Calculated properties

Formula & Symmetry & Method & Heat of formation [eV atom⁻¹] & measured \\
\hline
FrCoAlF6 & Imma & r2SCAN+U & -3.25 & - \\
tetragonal Ir₂Ti₃W & No. 123 & r2SCAN & -0.68 & - \\
orthorhombic Ga₄MgPt & No. 63 & r2SCAN & -0.38 & - \\
tetragonal Au₂GaTi₃ & No. 123 & r2SCAN & -0.46 & - \\
orthorhombic Cl₃FK₂Pt & No. 38 & r2SCAN+rVV10 & -1.79 & - \\
orthorhombic Au₃Ba₂P & No. 25 & r2SCAN & -0.88 & - \\
monoclinic C₈H₁₄ClN₃O₄S & No. 4 & r2SCAN+rVV10 & -0.42 & - \\
hexagonal AuGa₅Sc₃ & No. 189 & r2SCAN & -0.69 & - \\
Ca2YScS4 & P2/m & r2SCAN & -2.29 & - \\
monoclinic AuCuIn₂Zr₂ & No. 6 & r2SCAN & -0.46 & - \\
triclinic C₂₀H₁₂N₂O₂ & No. 2 & r2SCAN+rVV10 & -0.11 & - \\
Y5Pd4Si6 & Immm & r2SCAN & -1.02 & - \\
tetragonal BiGe₅Y₈ & No. 82 & r2SCAN & -0.99 & - \\
rhombohedral Ba₃PtSr₆ & No. 166 & r2SCAN & -0.25 & - \\
orthorhombic FeIrNiV & No. 47 & r2SCAN & -0.34 & - \\
hexagonal BiCaF₆K & No. 174 & r2SCAN & -3.26 & - \\
trigonal Cs₃O₈Os₂Rb & No. 164 & r2SCAN & -1.52 & - \\
Ni2S & Cmc21 & r2SCAN & -0.29 & - \\
triclinic Br₈CaLi₂Np & No. 2 & r2SCAN+U & -1.81 & - \\
cubic GaHfNi₄ & No. 216 & r2SCAN & -0.42 & - \\
tetragonal Ge₂Mg₂Rh & No. 127 & r2SCAN & -0.42 & - \\
tetragonal AgSb₄Y₂ & No. 115 & r2SCAN+rVV10 & -0.73 & - \\
BaPd4Sn4 & I4/m & r2SCAN & -0.59 & - \\
BrNa₃O antiperovskite & - & r2SCAN & -1.56 & - \\
Hf4PdCu & P4/mmm & r2SCAN & -0.33 & - \\
atacamite (ClCu₂H₃O₃) & - & r2SCAN & -0.92 & formation enthalpy -0.9545 eV/atom (atacamite) \\
monoclinic Cl₂Cu₂Se & No. 15 & r2SCAN & -0.50 & - \\
orthorhombic Bi₃CaMg & No. 57 & r2SCAN+rVV10 & -0.43 & - \\
orthorhombic Cu₅Pd₂Si & No. 55 & r2SCAN & -0.20 & - \\
cubic GaRuV₂ & No. 216 & r2SCAN & -0.41 & - \\
Li2ScIrO6 & P21/c & r2SCAN & -1.87 & - \\
Zr3CoNiAuAl3 & P-6 & r2SCAN & -0.66 & - \\